Simulation summary

Formula; System; Functional; Remark; Result
gaseous B(SiH3); name: (silyl)boron; B2GP-PLYP-D3(BJ)//ωB97X-D3(BJ); not checked against measurements; negative-ion vertical detachment energy 1.08 eV
gaseous CH2OH; name: hydroxymethyl radical; ωB97M-V//ωB97X-D3(BJ); "not checked against measurements; the ion is at best metastable"; negative-ion vertical detachment energy 0.65 eV
gaseous ZrI3; name: zirconium triiodide; B2GP-PLYP-D3(BJ)//ωB97X-D3(BJ); "not checked against measurements; a ground state's spin is unsure; probably a little low, as the bonds to iodine come out too short"; negative-ion vertical detachment energy 1.77 eV
gaseous ZrBr; name: zirconium monobromide; r2SCAN-D4//ωB97X-D3(BJ); not checked against measurements; negative-ion vertical detachment energy 0.98 eV
gaseous HfMeF; name: fluoro(methyl)hafnium; PBE0-D3(BJ)//ωB97X-D3(BJ); not checked against measurements; negative-ion vertical detachment energy 0.72 eV
gaseous AlCl(NH3); name: amminechloroaluminium; r2SCAN-D4//ωB97X-D3(BJ); "not checked against measurements; the ion is at best metastable"; vertical detachment energy of the anion (weakly bound fragments) 0.59 eV
gaseous 2-C5F8; name: octafluoro-2-pentyne; PBE0-D3(BJ)//ωB97X-D3(BJ); not checked against measurements; negative-ion vertical detachment energy 2.65 eV
gaseous Rh(NH2); name: amidorhodium; CCSD(T)//ωB97X-D3(BJ); "not checked against measurements; not a one-electron transition, so may not be a spectrum's first strong band"; negative-ion vertical detachment energy 1.01 eV
gaseous ZrI2; name: zirconium diiodide; PBE0-D3(BJ)//ωB97X-D3(BJ); "not checked against measurements; a ground state's spin is unsure; probably a little low, as the bonds to iodine come out too short"; negative-ion vertical detachment energy 1.48 eV
gaseous Si(CH2tBu)F3; name: trifluoro(neopentyl)silane; r2SCAN-D4//ωB97X-D3(BJ); "not checked against measurements; the ion is at best metastable"; negative-ion vertical detachment energy 1.75 eV
gaseous CoO; name: cobalt monoxide; PBE0-D3(BJ)//ωB97X-D3(BJ); "not checked against measurements; the double hybrid and the other functionals disagree; a ground state's spin is unsure"; negative-ion vertical detachment energy 1.64 eV
gaseous Si(SiMe3)F3; name: trifluoro(trimethylsilyl)silane; r2SCAN-D4//ωB97X-D3(BJ); "not checked against measurements; the ion is at best metastable"; negative-ion vertical detachment energy 1.11 eV